First-principles data

When the N–Ta complex (N_Se–Ta_W) in 2H-tungsten diselenide (2H polytype, at the measured lattice, charge 0, atom: Ta with 1 N at 2.02 Å and 5 Se at 2.58 to 2.62 Å, part of the defect) is calculated with r²SCAN ΔSCF (remark: such values missed their lab check, which had only other elements; the frozen core may make Ta's shifts 10 to 20% too large), the core-level Ta 4f binding-energy shift (relative to Ta on W's site at charge -1) is 0.51 eV, the initial-state part of the Ta 4f shift (relative to Ta on W's site at charge -1) is 0.52 eV and the final-state (screening) part of the Ta 4f shift (relative to Ta on W's site at charge -1) is -0.01 eV. We ran r²SCAN ΔSCF on the N–Ta complex (N_S–Ta_Mo) in 2H-molybdenum disulphide (2H polytype, at the measured lattice, charge 0, atom: Ta with 1 N at 2.02 Å and 5 S at 2.45 to 2.49 Å, part of the defect) (remark: such values missed their lab check, which had only other elements; the frozen core may make Ta's shifts 10 to 20% too large) and found that its core-level Ta 4f binding-energy shift (relative to Ta on Mo's site at charge -1) is 0.41 eV, its initial-state part of the Ta 4f shift (relative to Ta on Mo's site at charge -1) is 0.43 eV and its final-state (screening) part of the Ta 4f shift (relative to Ta on Mo's site at charge -1) is -0.02 eV.